| crystal | space group | method | remark | ΔE_mix vs. Pmmm Cs₄H₃Br and Pmmm K₄H₃Br [meV atom⁻¹] |
|---|---|---|---|---|
| orthorhombic K₂Cs₂H₃Br | Pmmm, No. 47 | vdW-DF3-opt2 | doubtful: the cell and its end members may not have kept one structure | 39.61 |
| orthorhombic K₃CsH₃Br | Pmmm, No. 47 | DFT-PBEsol | doubtful: the cell and its end members may not have kept one structure | 7.245 |